{"formula": "[Co(C3H4N2)2(H2O)4]3+ in water", "case": "octahedral, singlet, ligand bound by 2 ring N, protonated at ring N ×2; ligand, in any protonation state: pyrazole", "xc": "ωB97M-V/SMD//B3LYP-D4 with no outer waters", "Wiberg bond order from Co to the ligand's ring N": 0.47, "lowest Wiberg bond order from Co to water": 0.29, "highest Wiberg bond order from Co to water": 0.36}